With RPBE//rev-vdW-DF2, we obtain for the reaction Ru(CH2CHCHCH2)(PhEt)* → Ru(CH2CHCHCH)(PhEt)* + H* on Ru(0001) (PhEt: ethylbenzene) an energy of the transition state relative to the gas-phase reactant of -0.15 eV.